First-principles data

| crystal | space group | system | functional | remark | result |
|---|---|---|---|---|---|
| SiZr2 | I4/mcm, No. 140 | - | DFT (r2SCAN) | - | high-energy cut-off of the phonon spectrum 42 meV |
| IrLaO3 | Pnma, No. 62 | - | r2SCAN+SOC | The undoped crystal's own electrons and holes change the coefficient by 10 μV/K or more up to 10¹⁹ per cm³ at 900 K, and the second set's often at heavier doping and lower temperature too. Those values hang on the gap, and on giving electrons and holes the same relaxation time. r2SCAN usually makes a gap too narrow. HSE06 gives these bands a gap of 2.16 eV | intrinsic Seebeck coefficient along the a axis at 600 K -497 μV K⁻¹; intrinsic Seebeck coefficient along the a axis at 900 K -407 μV K⁻¹; Seebeck coefficient S_b of the undoped material at 600 K 772 μV K⁻¹; Seebeck coefficient S_b of the undoped material at 900 K 442 μV K⁻¹; S_c (undoped, 600 K) -442 μV K⁻¹; S_c (undoped, 900 K) -406 μV K⁻¹ |
| AgCdInSe3 | Cm, No. 8 | - | r2SCAN+SOC | The undoped crystal's own electrons and holes change the coefficient by 10 μV/K or more up to 10¹⁸ per cm³ at 300 K, up to 10¹⁹ at 600 K and up to 10²⁰ at 900 K, and the second set's often at heavier doping and lower temperature too. Those values, of which some even have their sign reversed, hang on the gap, and on giving electrons and holes the same relaxation time. r2SCAN usually makes a gap too narrow. HSE06 gives these bands a gap of 0.71 eV | Seebeck coefficient along the most conductive principal axis at room temperature without doping -102 μV K⁻¹; Seebeck coefficient along the most conductive principal axis at 600 K without doping -18 μV K⁻¹; Seebeck coefficient along the most conductive principal axis at 900 K without doping 6 μV K⁻¹; thermoelectric power of the undoped crystal along its second-best conducting axis at room temperature -283 μV K⁻¹; thermoelectric power of the undoped crystal along its second-best conducting axis at 600 K -166 μV K⁻¹; thermoelectric power of the undoped crystal along its second-best conducting axis at 900 K -139 μV K⁻¹ |
| beta-CK2O3 | - | mobile holes (h⁺) | r2SCAN+SOC | The holes are so heavy that they may hop rather than move in bands, which the calculation assumes | thermopower at room temperature for a doping level of 1e+18 cm⁻³ 774 μV K⁻¹; thermopower at room temperature for a doping level of 1e+19 cm⁻³ 576 μV K⁻¹; thermopower at room temperature for a doping level of 1e+20 cm⁻³ 378 μV K⁻¹; thermopower at room temperature for a doping level of 1e+21 cm⁻³ 182 μV K⁻¹ |
| K4O10P2U | P42/nmc, No. 137 | - | DFT (r2SCAN) | - | convex hull distance ΔE_hull 0.0 meV atom⁻¹; cohesive energy (E_coh) 5.29 eV/atom; mass per unit volume 3.63 g cm⁻³; energy of formation including the spin-orbit interaction -2.707 eV/atom |
| Nd3RuO7 | Amm2 | at 300 K | DFT (r2SCAN) | - | median free path ℓ of the phonons that carry heat 6.0 nm; median group velocity of heat-carrying phonons 2.7 km s⁻¹; median relaxation time τ of the heat carriers 2.1 ps |
| Sc2Al | P63/mmc | - | DFT (r2SCAN) | - | lattice vibrational free energy at 50 K 35 meV atom⁻¹; lattice vibrational free energy at 100 K 33 meV atom⁻¹; lattice vibrational free energy at 200 K 17 meV atom⁻¹; lattice vibrational free energy at 298 K -9 meV atom⁻¹; lattice vibrational free energy at 600 K -131 meV atom⁻¹; lattice vibrational free energy at 1000 K -353 meV atom⁻¹ |
| Ruddlesden–Popper Ba3O7Zr2 | - | mobile holes (h⁺) | HSE06+SOC | - | thermopower at 900 K for a doping level of 1e+18 cm⁻³ 870 μV K⁻¹; thermopower at 900 K for a doping level of 1e+19 cm⁻³ 672 μV K⁻¹; thermopower at 900 K for a doping level of 1e+20 cm⁻³ 473 μV K⁻¹; thermopower at 900 K for a doping level of 1e+21 cm⁻³ 276 μV K⁻¹ |
| B4CuLi6O10 | P-1, No. 2 | - | DFT (r2SCAN) | - | root-mean-square displacement of Li along one axis at 298 K 0.116 Å; root-mean-square displacement of Cu along one axis at 298 K 0.090 Å; root-mean-square displacement of B along one axis at 298 K 0.086 Å; root-mean-square displacement of O along one axis at 298 K 0.101 Å |
| Zn4BeS5 | I-4m2 | electrons | HSE06+SOC | - | peak thermoelectric power factor per relaxation time at room temperature 3.5 ×10¹⁰ W/(m K² s); peak thermoelectric power factor per relaxation time at 600 K 12 ×10¹⁰ W/(m K² s); peak thermoelectric power factor per relaxation time at 900 K 23 ×10¹⁰ W/(m K² s) |
| Cl8FeLi6 | I4/mmm, No. 139 | - | r2SCAN+U | has imaginary modes | lowest phonon frequency ω_min (imaginary shown as negative) -163 cm⁻¹; frequency of the highest phonon mode 400 cm⁻¹ |
| CdAl4P4Se | R3m | at 300 K | DFT (r2SCAN) | - | lattice thermal conductivity along the a axis 22 W m-1 K-1; κ_L along b 22 W m-1 K-1; c-axis phonon thermal conductivity k_ph 5.3 W m-1 K-1 |